Computed values

r2SCAN run on InP in No. 216, ordered alloy formed by replacing 1 out of every 8 In atoms with Sn, charge-neutral In7SnP8 cell with F-43m symmetry, sheared on the (111) plane in the [11-2] direction, remaining stresses relaxed to zero finished: volume change (at 42% shear strain) = -8.3 %, volume change (at 45.5% shear strain) = -9.5 %, volume change (at 47.2% shear strain) = -10.2 %, volume change (at 49% shear strain) = -11.0 %
r2SCAN run on ZrN in Fm-3m, in biaxial tension in (111), equal strains in the plane, free along its normal (remark: past the first instability in r2SCAN) finished: volume change (at 20% biaxial strain) = -5.8 %
r2SCAN run on cubic GaP in No. 216, sheared along [1-10] on (111), cell otherwise free to relax finished: volume change (at 1.4% shear strain) = 0.0 %, volume change (at 3.5% shear strain) = 0.0 %, volume change (at 7% shear strain) = -0.1 %, volume change (at 10.5% shear strain) = -0.2 %, volume change (at 14% shear strain) = -0.3 %, volume change (at 17.5% shear strain) = -0.5 %
r2SCAN run on cubic BAs in No. 216, compressed along the [100] axis, cell otherwise free to relax finished: volume change (at 24% compressive strain) = -9.5 %, volume change (at 26% compressive strain) = -10.0 %, volume change (at 28% compressive strain) = -10.6 %, volume change (at 30% compressive strain) = -11.1 %
r2SCAN run on tetragonal SnO2 in No. 136, rutile structure, shear on the (001) plane in the [010] direction, remaining stresses relaxed to zero finished: volume change (at 21% shear strain) = -1.0 %, volume change (at 24.5% shear strain) = -1.6 %, volume change (at 28% shear strain) = -2.4 %, volume change (at 31.5% shear strain) = -3.2 %, volume change (at 35% shear strain) = -4.7 %, volume change (at 35.9% shear strain) = -5.5 %
r2SCAN run on orthorhombic Cu3Sn in No. 59, D0a, b < c < a, (001)[010] shear, other stress components relaxed finished: volume change (at 14% shear strain) = 1.0 %, volume change (at 17.5% shear strain) = 0.3 %